LaY4Al5 (space group P4/mmm) was studied in r2SCAN, where its average Bader charge of La equals 1.05 e, its average Bader charge of Y equals 1.35 e and its average Bader charge of Al equals -1.29 e.